Task: estimate the MACE-MPA-0 (machine-learned potential) result for the (110) surface of InTe (indium monotelluride) (#225) (4.4 Å film).
Answer: surface formation energy 0.2 J m-2

Task: estimate the SevenNet-0 (machine-learned potential) result for the (100) surface of LaSi2TaO8 (#119) (3.4 Å film).
Answer: surface formation energy 0.7 J m-2

Q: What does DFT (r2SCAN) give for the (11-20) surface of In2NP (#160) (5.7 Å film) (remark: doubtful: it includes the strain energy of another functional's geometry)?
A: The surface formation energy is 0.7 J m-2.

Q: What does MEAM (force field) give for the (111) surface of L12-ordered Fe3Pt (4.2 Å film)?
A: The surface formation energy is 2.3 J m-2.

Task: estimate the DFT-PBEsol result for the (11-20) surface of ordered Mg0.25Cd0.25Zn0.5O (#156) (6.6 Å film).
Answer: surface formation energy 0.9 J m-2

Task: estimate the MACE-MPA-0 (machine-learned potential) result for the (100) surface of InAl3As4 (I4/mmm) (10.7 Å film).
Answer: surface formation energy 0.2 J m-2

Task: estimate the DFT (LDA) result for the (100) surface of Ga3SbS4 (#139) (8.2 Å film) (remark: doubtful: it includes the strain energy of another functional's geometry).
Answer: surface formation energy 0.3 J m-2

Experiment gives Sn (I41/amd) a mean surface energy of 0.68 J/m² (at the melting point).
Q: What does PBE+SOC give for the (110) surface of bct Sn (I4/mmm) (10.3 Å film) (remark: doubtful: it includes the strain energy of another functional's geometry)?
A: The surface formation energy is 0.4 J m-2.

Task: estimate the DFT (LDA) result for the (110) surface of ZrTi2N3 (#139) (6.6 Å film) (remark: doubtful: it includes the strain energy of another functional's geometry).
Answer: surface formation energy 1.7 J m-2

In experiments on InAs (F-43m), the surface energy is 0.43 J/m² (single crystal, (110) face, indentation).
Q: What does DFT-PBE give for the (001) surface of rock-salt InAs (Fm-3m) (17.3 Å film)?
A: The surface formation energy is 0.3 J m-2.

Q: What does PBE+D3 give for the (010) surface of ordered Mg0.8Cd0.2O (#71) (6.6 Å film) (remark: doubtful: it includes the strain energy of another functional's geometry)?
A: The surface formation energy is 1.2 J m-2.

When ZrO2 (tetragonal, P42/nmc) is measured, the mean surface energy is 0.9 J/m² (nanostructure, surface enthalpy, nanocrystalline samples, area from XRD crystallite size, oxide melt solution calorimetry).
Task: estimate the DFT (r2SCAN) result for the (100) surface of ZrO2 (zirconia) (#137) (9.0 Å film).
Answer: surface formation energy 1.6 J m-2

Task: estimate the PW91 result for the (110) surface of L1₀-ordered AuAg (6.2 Å film).
Answer: surface formation energy 1.1 J m-2

Q: What does WC give for the (11-20) surface of AlBAsSb (#160) (5.8 Å film) (remark: doubtful: it includes the strain energy of another functional's geometry)?
A: The surface formation energy is 0.2 J m-2.

Measurements on CdO (Fm-3m) find a mean surface energy of 0.5 J/m² (rough surface enthalpy from heat of dissolution of powder, heat of solution calorimetry).
Q: What does DFT (r2SCAN) give for the (11-20) surface of wurtzite cadmium oxide (#186) (5.5 Å film)?
A: The surface formation energy is 1.0 J m-2.

Q: What does r2SCAN+rVV10 give for the (001) surface of B20 nickel monosilicide (8.9 Å film) (remark: doubtful: it includes the strain energy of another functional's geometry)?
A: The surface formation energy is 1.2 J m-2.

Task: estimate the r2SCAN+rVV10 result for the (001) surface of Co3B (tricobalt boride) (#62) (10.9 Å film) (remark: doubtful: it includes the strain energy of another functional's geometry).
Answer: surface formation energy 3.1 J m-2

Q: What does PET-OMAD-S (machine-learned potential) give for the (010) surface of ordered PtS0.5Te0.5 (#11) (3.8 Å film)?
A: The surface formation energy is 0.7 J m-2.

Task: estimate the RPBE result for the (010) surface of MgAgN (#62) (3.6 Å film).
Answer: surface formation energy 0.7 J m-2

Task: estimate the DFT-PBE result for the (010) surface of iridarsenite (iridium diarsenide) (6.1 Å film) (remark: doubtful: it includes the strain energy of another functional's geometry).
Answer: surface formation energy 1.3 J m-2

Task: estimate the DFT-PBE result for the (101) surface of CuO (cupric oxide) (#131) (5.1 Å film).
Answer: surface formation energy 0.5 J m-2

Task: estimate the DFT (LDA) result for the (110) surface of CoPd2Ni (Pmmm) (6.4 Å film) (remark: doubtful: the cells may differ in a second way, such as a distortion that only some of them made, so their differences needn't come from the stated change).
Answer: surface formation energy 2.3 J m-2

Experiment gives the (111) surface of CaF2 (Fm-3m) a surface energy of 0.45 J/m² (fluorite, single crystal, (111) face, cleavage).
Q: What does DFT-PBE give for the (111) surface of cubic calcium fluoride (12.6 Å film)?
A: The surface formation energy is 0.4 J m-2.

Task: estimate the DFT-PBEsol result for the (010) surface of ScIn2AlN4 (Cm) (8.5 Å film).
Answer: surface formation energy 1.5 J m-2

Task: estimate the PET-OMat-S (machine-learned potential) result for the (100) surface of Na4AgCl5 (#71) (6.0 Å film).
Answer: surface formation energy 0.3 J m-2

Task: estimate the PET-OMat-S (machine-learned potential) result for the (100) surface of CoNi2Si6 (#71) (3.8 Å film).
Answer: surface formation energy 1.4 J m-2

Q: What does r2SCAN+rVV10 give for the (110) surface of SnS2 (tin disulfide) (#122) (8.7 Å film)?
A: The surface formation energy is 0.7 J m-2.

Q: What does DFT-PBEsol give for the (110) surface of Ti2MoAl (#225) (11.1 Å film)?
A: The surface formation energy is 2.3 J m-2.

Q: What does DFT-PBEsol give for the (10-10) surface of Ga3AlIn2N6 (P31m) (4.9 Å film)?
A: The surface formation energy is 1.7 J m-2.

Task: estimate the DFT-PBE result for the (11-20) surface of HfZr (P-6m2) (6.4 Å film).
Answer: surface formation energy 1.8 J m-2

Q: What does MACE-MPA-0 (machine-learned potential) give for the (001) surface of rutile CrO2 (P42/mnm) (7.2 Å film)?
A: The surface formation energy is 1.4 J m-2.

Q: What does PET-OMat-S (machine-learned potential) give for the (10-10) surface of HfZr2CN2 (P-3m1) (5.6 Å film)?
A: The surface formation energy is 2.5 J m-2.